Simulation summary

formula & symmetry & functional & remark & formation energy [eV per atom] \\
\hline
In$_{2}$Ga$_{3}$AlN$_{6}$ & P3m1 & PET-MAD-S 1.6 (machine-learned potential) & - & -0.57 \\
AlNbO$_{4}$ & I-4m2 & PBEsol & - & -2.83 \\
CaYAgZn & F-43m & HSE06 & doubtful: it includes the strain energy of another functional's geometry & -0.27 \\
Sn$_{3}$TeSe$_{5}$ & R3 & rev-vdW-DF2 & doubtful: it includes the strain energy of another functional's geometry & -0.28 \\